Computed values

compound	space group	functional	result
Ba2HCl3	No. 72	r²SCAN+rVV10	shortest Ba–H bond length 2.76 Å; shortest Ba–Cl bond length 3.01 Å
CaPd6Al4	No. 187	r2SCAN	shortest Pd–Al bond length 2.50 Å; shortest Ca–Pd bond length 3.17 Å
LuFe6Ga6	No. 71	r2SCAN	shortest Fe–Fe distance 2.49 Å; shortest Fe–Ga bond length 2.53 Å; shortest Lu–Ga bond length 2.82 Å
La3Co2Ni4	No. 12	r2SCAN	shortest Co–Ni bond length 2.27 Å; shortest Ni–Ni distance 2.35 Å; shortest La–Co bond length 3.05 Å; shortest La–Ni bond length 3.08 Å
Hf4Bi3	I-43d	r2SCAN	shortest Hf–Bi bond length 3.02 Å
La4PdAu3	No. 25	r2SCAN	shortest Pd–Au bond length 3.10 Å; shortest La–Pd bond length 3.11 Å; shortest Au–Au distance 3.12 Å; shortest La–Au bond length 3.15 Å
Mg4Ir7P6	No. 229	r2SCAN	shortest Ir–P bond length 2.43 Å; shortest Mg–Ir bond length 2.79 Å
BaLa4Se6	Cmcm	r²SCAN+rVV10	shortest La–Se bond length 2.89 Å; shortest Ba–Se bond length 3.19 Å
Y2Pd2Cu	C2/m	r2SCAN	shortest Pd–Cu bond length 2.52 Å; shortest Y–Pd bond length 2.86 Å; shortest Y–Cu bond length 2.90 Å
Zr2Pt2AlBi	No. 122	r2SCAN	shortest Zr–Pt bond length 2.65 Å; shortest Pt–Al bond length 2.68 Å; shortest Pt–Bi bond length 2.83 Å
Cs2RbMgCl5	Immm	r²SCAN+rVV10	shortest Mg–Cl bond length 2.46 Å; shortest Cs–Cl bond length 3.38 Å; shortest Rb–Cl bond length 3.57 Å
AgBiGeTe3	No. 44	r²SCAN+rVV10	shortest Ge–Te bond length 2.99 Å; shortest Ag–Te bond length 3.02 Å; shortest Bi–Te bond length 3.03 Å
La5IrAu2N	No. 36	r2SCAN	shortest La–N bond length 2.25 Å; shortest La–Ir bond length 2.77 Å; shortest La–Au bond length 3.15 Å
Y8CoIn3	No. 186	r2SCAN	shortest Y–Co bond length 2.74 Å; shortest Y–In bond length 3.08 Å
Rb2NaCu2Cl6	No. 12	r²SCAN+U+rVV10	shortest Cu–Cl bond length 2.18 Å; shortest Na–Cl bond length 2.72 Å; shortest Rb–Cl bond length 3.27 Å
Ti3Sn	No. 223	r2SCAN	shortest Ti–Ti distance 2.63 Å; shortest Ti–Sn bond length 2.95 Å